{"formula": "(110) face of bare molybdenum", "case": "ordered monolayer of the alcohol C12H26O (R-OH → RO* + ½ H2, R = dodecyl), 3.58 molecules per nm², 1 per cell", "xc": "r²SCAN+rVV10 on rev-vdW-DF2 geometries", "remark": "not checked against measurements", "grafting energy per molecule from the vapour onto the ungrafted surface (favourable when negative) [eV]": -2.76, "Φ_bare [eV]": 4.76}
{"formula": "removal of one neutral hydrogen atom from gaseous TaHF2⁻ to leave TaF2⁻", "xc": "ωB97M-V//ωB97X-D3(BJ)", "remark": "not checked against measurements; a ground state's spin is unsure", "energy change on dissociation at 0 K [eV]": 2.57}
{"formula": "anatase cell of 16 TiO2 units with Ga occupying 3 of the Ti sites and 1 of the interstitial sites", "case": "lowest arrangement found, stress-free, space group P1, the ideal anatase cell's axes a ≤ b", "xc": "PBEsol", "remark": "the same calculation in r2SCAN+rVV10 missed its lab check; the cell is polar, so this may be a frozen ferroelectric's response", "soft-mode frequency along the a axis [1/cm]": 246, "soft-mode frequency ω_s in the b direction [1/cm]": 128, "polar soft-mode frequency ω_SM along c [1/cm]": 265, "soft-mode share of the a-axis lattice permittivity": 0.32, "fraction of the b-axis ionic permittivity due to the soft mode": 0.11, "relative weight of the soft mode in the phonon part of the permittivity (E ∥ c)": 0.15}
{"formula": "gas-phase dissociative electron attachment e⁻ + Rh(MeCp)(C2H4) → Rh(C2H4)⁻ + MeCp", "xc": "ωB97M-V//ωB97X-D3(BJ)", "remark": "not checked against measurements; spin-contaminated", "thermochemical reaction threshold ΔE(0 K) [eV]": 2.84}
{"formula": "α-quartz SiO2", "sg": "P3221", "case": "Zr on Si's site next to a vacancy of Si, charge -1, spin 1/2, about C1 symmetry, nucleus: Si with 4 O at 1.59 to 1.71 Å, 2.43 Å from the atom with the most spin", "xc": "HSE06", "remark": "the isotropic part lacks core polarization", "isotropic hyperfine interaction with the ²⁹Si nucleus [MHz]": 10.1, "anisotropic ²⁹Si hyperfine constant b (A∥ = a + 2b) [MHz]": -0.56}
{"formula": "GaN:Y (16.7 cat%), layered hexagonal structure with the layers fixed flat", "case": "clamped to the wurtzite phase's (0001) plane at +3% biaxial strain, one quasi-random Ga40Y8N48 cell", "xc": "r2SCAN", "remark": "not checked against measurements", "a-axis lattice parameter [Å]": 3.391, "lattice constant c [Å]": 4.862}
{"formula": "NiSi", "sg": "Pnma", "case": "Li migration by the vacancy mechanism, on Si's site, paired with a vacancy of Si, axes b < a < c", "xc": "r2SCAN", "remark": "not checked against measurements; activation energies built on it missed their lab check", "E_m along [010] [eV]": 1.15, "upper limit on the migration energy for diffusion in all three dimensions [eV]": 1.51, "highest saddle-point energy for solute jumps, relative to the most stable solute–vacancy pair [eV]": 0.36}
{"formula": "nitrided SiO2 on Si0.75Ge0.25(110) strained to Si", "case": "model's 19 Si atoms bonded to four O in the amorphous SiO2 in a stack", "xc": "PBEsol on HSE06 geometries", "remark": "atoms' shifts narrowly missed their lab check; one small model of the interface; the frozen core made Si's shifts 12% too large in test molecules; includes this model's interface dipole", "site-averaged Si 2p XPS binding energy shift from the mean peak position inside the Si0.75Ge0.25 (initial-state approximation) [eV]": 1.31, "minimum initial-state Si 2p core-level shift relative to the mean line inside the Si0.75Ge0.25 [eV]": 0.98, "max. initial-state Si 2p CLS (vs. Si0.75Ge0.25-interior average) [eV]": 1.67}
{"formula": "gas-phase dissociative ionization e⁻ + SiH2(NHtBu) → SiH(NHtBu)⁺ + H + 2 e⁻", "xc": "B2GP-PLYP-D3(BJ)//ωB97X-D3(BJ)", "remark": "not checked against measurements", "thermochemical reaction threshold ΔE(0 K) [eV]": 9.94}
{"formula": "amorphous multicomponent oxide with In, Ga and Zn cations in a mole ratio of 1:3:2", "case": "Ga atom (with a share of the trapped electrons; neighbours O at 1.88, 1.91 and 1.91 Å; nearest metal In at 2.60 Å; 4.47 Å from the defect) at interstitial H (charge -1; as a hydroxyl; nearest metals Zn at 2.4 Å, In at 2.7 Å, Ga at 2.7 Å, Zn at 2.7 Å and In at 2.8 Å)", "xc": "r2SCAN", "remark": "a learned potential made the glass; metals trap two of the electrons, and in HSE06 such forms are almost never as stable as charge +1; includes a lasting rearrangement of the glass", "gain ΔN_s in sphere-integrated s-state occupation, referenced to the same atom in the defect-free system": 0.11}
{"formula": "the aqueous cleavage of the V-O bond of VO(OH)2-OVO(OH)2 (a cluster model of V2O5) by H3PO4", "case": "3 further explicit waters, etchant at 1 mol/L, a path on which the metal first binds the new group", "xc": "r²SCAN-D4/SMD//B3LYP-D4", "remark": "this method missed its lab check; includes the metal's uptake of water; the metal may hold too few waters; forms with a further bridge, which can be much lower, were left out", "ΔG(separated reactants → reactant complex) at 25 °C [kJ/mol]": 17.2, "Gibbs free energy of the first transition state (V-O bond formation) relative to the separated reactants at 25 °C [kJ/mol]": 38.5, "relative Gibbs energy of intermediate 1 (bond intact, new group other than H2O on the metal center, 25 °C, separated reactants = 0) [kJ/mol]": -7.6, "ΔG of the second intermediate vs. separated reactants (bond intact, new ligand other than H2O on the metal, 25 °C) [kJ/mol]": 36.1, "free energy of the third transition state (V-O bond breaking) with respect to the isolated reactants at 25 °C [kJ/mol]": 44.2, "product-complex free energy at 25 °C, referenced to the free reactants [kJ/mol]": 18.0}
{"formula": "4-atom silver cluster on the (0001) surface of titanium", "case": "lowest form found, unreacted with the surface", "xc": "RPBE", "remark": "the same calculation in r2SCAN+rVV10 missed its lab check; a larger cell may hold a lower, longer shape; the slab's magnetism may be an artefact", "cluster binding energy per atom vs. separated adatoms on the surface (positive = bound) [eV]": 0.04, "dissociation energy for loss of one atom as an isolated adatom [eV]": 0.00, "formation energy per metal atom (reference: bulk metal) [eV]": -0.43, "average energy per atom needed to remove all atoms of the cluster from the surface to vacuum as free atoms [eV]": 2.45, "binding energy relative to separate adsorbed clusters of 2 and 2 atoms (positive if bound) [eV]": -0.04}
{"formula": "the gas-phase dissociative ionization e⁻ + GaCl2(NH2) → GaCl(NH2)⁺ + Cl + 2 e⁻", "xc": "r²SCAN-D4//ωB97X-D3(BJ)", "remark": "not checked against measurements", "thermochemical reaction threshold ΔE(0 K) [eV]": 11.87}
{"formula": "the reaction C2H4* → CH2CH* + H* on Si-terminated Mo3Si(110)", "xc": "harmonic transition-state theory on RPBE//rev-vdW-DF2", "log10 k_f(200 °C) in s⁻¹": 5.4, "log10 k_f(300 °C) in s⁻¹": 6.7, "log10 k_f(400 °C) in s⁻¹": 7.5, "base-10 logarithm of the per-site reverse rate constant in s⁻¹ at 300 °C and unit coverages": 8.8, "log10 of the reactive sticking coefficient at 300 °C": -9.1}
{"formula": "F/NiAl(110) with 4.3 F atoms nm⁻² adsorbed on the originally clean surface", "case": "reaction F(g) → F(surface), 0.92 nm² cell", "xc": "rev-vdW-DF2//r²SCAN+rVV10", "remark": "r2SCAN+rVV10 missed its lab check; a rebuilt layer, which a real surface needn't reach", "mean reaction energy between zero coverage and this coverage [eV]": -5.12}
{"formula": "wurtzite GaN with Sc on 41.7% of the cation sites", "case": "(0001) film at -2% biaxial strain, one quasi-random Ga28Sc20N48 cell, uniform polarization reversal through the layered hexagonal structure", "xc": "PBEsol", "remark": "not checked against measurements", "polarization switching barrier [meV per formula unit]": 369.0, "ΔE(reversed − initial), same dopant site occupancy [meV per formula unit]": -1.3}